Calculated properties

[r²SCAN] Tb5NiPb3 [P63/mcm], (11-21) surface, no spin: surface energy σ = 1.12 J/m2
[r²SCAN] AgCuAl2Se4 (001) [I-42m, no. 121] (remark: may be polar): surface energy σ = 1.07 J/m2